First-principles data

r2SCAN gives orthorhombic PbHfO₃ in No. 38 ((100) biaxial strain, ε = +1.2%) a lattice parameter along the a axis of 4.078 Å, a b lattice parameter of 5.898 Å, a lattice parameter c of 5.996 Å, a crystallographic density Dx of 9.988 g/cm3, a mean distance to the closest neighbouring atom of 2.101 Å and a minimum first-shell distance around O of 2.020 Å.

PET-OMat-S (machine-learned potential) gives Fe5Si3 in P63/mcm (-3.6% biaxial strain in the (0001) plane) an E_strain of 36.87 meV per atom and a direction-averaged in-plane stress σip (positive for tension) of -14.91 GPa.

SevenNet-l3i5 (machine-learned potential) predicts that trigonal NbWC in No. 156 has a bulk modulus B of 211 GPa.

LDA gives WMo3N4 in Imm2 (-2.4% uniaxial strain along [001]) a density of states within about 0.2 eV of the Fermi energy of 0.509 states/eV per atom, an E_strain of 10.52 meV per atom and a σ (uniaxial, tension positive) of -14.44 GPa.

PBE predicts that monoclinic Ir₂CoNi₅Si₈ in No. 6 has a minimum first-shell distance around Si of 2.262 Å and a d_max from Si to its first coordination shell of 2.712 Å.

MACE-MPA-0 (machine-learned potential) gives rhombohedral Mg₂Ni₃P in No. 166 ([0001] axis strained uniaxially by +1.5%) an E_strain of 1.970 meV per atom and a σ (uniaxial, tension positive) of 3.226 GPa.

PBE gives rhombohedral InGaAl₂O₆ in No. 146 ((0001) in-plane biaxial strain of +2.4%, no out-of-plane cell relaxation) an electron effective mass m* of 0.26 m0.

PBE+D3(BJ) predicts that monoclinic ScB₇N₈ in No. 8 ([010] axis strained uniaxially by +2%) has a volume per atom of 9.5 Å^3/atom.

PBEsol predicts that trigonal In₃Al₃N₂As₄ in No. 156 has a volume per atom of 20.8 Å^3/atom.

rev-vdW-DF2 gives tetragonal SnCdS₂ in No. 99 (under 1.5 GPa) (remark: doubtful) a density of states within about 0.2 eV of the Fermi energy of 0.208 states/eV per atom.

PBEsol gives scheelite ZrGeO₄ a static k value of 18.7.

LDA gives tetragonal Fe₃PtPd₄ in No. 123 a calculated E_gap of 0.00 eV.

r2SCAN gives orthorhombic Zr₂TaNbN₄ in No. 25 ((001) biaxial strain, ε = +2%) a lattice parameter along the a axis of 3.126 Å, a b lattice parameter of 5.643 Å, a lattice parameter c of 5.271 Å, a crystallographic density Dx of 9.149 g/cm3, a mean distance to the closest neighbouring atom of 2.237 Å and a minimum first-shell distance around N of 2.205 Å.

LDA gives orthorhombic RuCuGa₄ in No. 47 a density of states within about 0.2 eV of the Fermi energy of 0.351 states/eV per atom.

PBE gives tetragonal RbGeBr₂I in No. 123 an electron effective mass m* of 0.09 m0.

PBEsol gives IrCo2Al in Immm (-1.5% uniaxial strain along [100]) a d_max from Al to its first coordination shell of 2.488 Å and a mean lateral strain ε_lat of 0.513 %.